Simulation summary

According to transition-state theory on optB88-vdW//r²SCAN+rVV10 (no better than guessing on published processes), the initial uptake of MoO2Cl2 after the inhibitor phenol (100 Pa; a layer with a one-molecule gap in each cell wherever it stays) on clean Mo(110) vs. a-Si3N4 bearing 4.3 NH2/nm² and 4.3 NH/nm² (precursor gas at 10 Pa) (remark: r2SCAN+rVV10 missed its lab check on sticking probabilities; first steps on ideal surfaces, not a film's selectivity; one patch of a glass that a learned potential made; the slab has a lower form; this approach missed its lab check on selectivity; uptake on Mo(110) may be too high) has a decadic logarithm of the uptake rate ratio r(Mo(110))/r(Si3N4) at 250 °C of 0.7.